Computed values

| Crystal | Space group | Case | Functional | Remark | Surface energy [J m⁻²] |
|---|---|---|---|---|---|
| Ti₄NbGe₃ | I4/mcm | (101) face, 11.3 Å thick film | PET-OMAD-S (machine-learned potential) | - | 1.86 |
| VMo₄Ge₃ | I4/mcm | (101) face, 8.7 Å thick film | PET-MAD-S 1.6 (machine-learned potential) | - | 2.05 |
| LiCaSb | Pnma | (001) face, 16.4 Å thick film | DFT-PBEsol | - | 0.79 |
| NaAg₂Cl₃ | I4/mmm | (110) face, 11.0 Å thick film | r2SCAN-L | doubtful: it includes the strain energy of another functional's geometry | 0.21 |
| Ca₂PbSnO₆ | P2₁/c | (010) face, 11.6 Å thick film | DFT-r2SCAN | - | 1.28 |
| PtNiZn3 | C2/c | (110) surface, 8.2 Å film | DFT (LDA) | doubtful: it includes the strain energy of another functional's geometry | 1.69 |
| B8 BaO | - | (101̄0) face, 6.5 Å thick film | HISS | doubtful: it includes the strain energy of another functional's geometry | 0.63 |
| TiS | I4₁md | (100) face, 11.2 Å thick film | DFT-r2SCAN | - | 1.95 |